First-principles data

monoclinic As₄Te₃ [C2/m, No. 12] / SG4 / atomic volume 24 Å³/atom
monoclinic Al₅InSb₅As [Pm, No. 6] / DFT (PBEsol) / atomic volume 29 Å³/atom
tetragonal NaK₂SbO₄ [I4̄, No. 82] / MACE-MPA-0+D3(BJ) (machine-learned potential) / atomic volume 18 Å³/atom
tetragonal InAg₂BaSe₄ [I4̄2m, No. 121] / PET-MAD-S 1.6 (machine-learned potential) / atomic volume 28 Å³/atom
cubic InAg₂Mg [Fm3̄m, No. 225] / r2SCAN meta-GGA / atomic volume 19 Å³/atom
orthorhombic ordered PbS₀.₇₅Se₀.₂₅ [Pmmn, No. 59] / r2SCAN meta-GGA / atomic volume 27 Å³/atom
orthorhombic IrCoLa [Imma, No. 74] / HSE06 hybrid DFT / atomic volume 17 Å³/atom
orthorhombic In₂SiSTe₂ [Fmm2, No. 42] / DFT (PBEsol) / atomic volume 27 Å³/atom